Calculated properties

Task: estimate the RPBE//rev-vdW-DF2 result for Ru(Me-amd)2(CO)2 adsorbed on Ru(10-15) precovered with 23.6 B per nm² (1.69 nm² cell, Me-amd: N,N'-dimethylacetamidinate) (remark: the same calculation in rev-vdW-DF2 missed its lab check on clean surfaces; an adsorbed state may be short-lived; the search may have missed a lower arrangement of the layer; the clean surface was searched harder than the layer; it binds differently on the clean surface).
Answer: change in E_ads with respect to the pristine surface (positive = less strongly bound) 0.47 eV

Task: estimate the rev-vdW-DF2 result for Rh(CH3C(O)CHC(CH2)O)(acac)2 adsorbed on Rh(111) precovered with 23.5 B per nm² (1.57 nm² cell, acac: acetylacetonate) (remark: this method missed its lab check on clean surfaces; the surface itself rearranges; the layer rearranges into a lower form than its reference; the search may have missed a lower arrangement of the layer).
Answer: change in E_ads with respect to the pristine surface (positive = less strongly bound) -0.95 eV

Q: What does optB88-vdW//rev-vdW-DF2 give for NH2NH adsorbed on Mo(110) precovered with 1.1 C6H6 per nm² (1.75 nm² cell) (remark: the same calculation in rev-vdW-DF2 missed its lab check on clean surfaces; the clean surface's cell may differ in width)?
A: The change in E_ads with respect to the pristine surface (positive = less strongly bound) is 0.10 eV.

Task: estimate the optB88-vdW//rev-vdW-DF2 result for CO2 adsorbed on Ir(211) with a precoverage of 9.1 CO nm⁻² (cell cross-section 1.09 nm^2) (remark: the same calculation in rev-vdW-DF2 missed its lab check on clean surfaces; it binds differently on the clean surface).
Answer: change in E_ads with respect to the pristine surface (positive = less strongly bound) 0.33 eV